First-principles data

Compound, Symmetry, Method, Remark, Result
LiTlO2, "I41/amd, no. 141", HSE06, -, magnetization M 0.00 μ_B/atom
ZnPd2O4, I41/amd, r2SCAN, -, ρ 6.94 g/cm³; energy relative to competing phases 145 meV/atom; atomization energy per atom 3.73 eV/atom
Cr2GeO5, C2/c, r2SCAN+U, -, formation energy per atom -2.15 eV/atom
LiLa2AuO6, "P21/c, no. 14", PBE, -, ρ 7.40 g/cm³; energy relative to competing phases 38 meV/atom; atomization energy per atom 5.26 eV/atom
(SCl2)(POCl3), "P-1, no. 2", r2SCAN+D4, -, volume 25.7 A^3/atom
Lu3GaO6, "P21/c, no. 14", r2SCAN, -, calculated band gap 5.03 eV
Fe3NiAs4, P21/m, r2SCAN, -, formation energy per atom -0.08 eV/atom
MoCoB, "Pnma, no. 62", the RPA on formation and cohesion (on PBEsol's orbitals), from ferromagnetic hcp Co, ACFDT-RPA formation energy -0.42 eV/atom